Computed values

Within DFT-r2SCAN, interstitial F (F_i) diffusion in ZrB2 (space group P6/mmm) (highest TS for 2D diffusion in the (001) plane, F coordination: 2 B) is found to have a nearest F–B separation of 1.51 Å, a distance from F to the nearest ideal B lattice site of 1.16 Å and a F jump distance of 1.43 Å.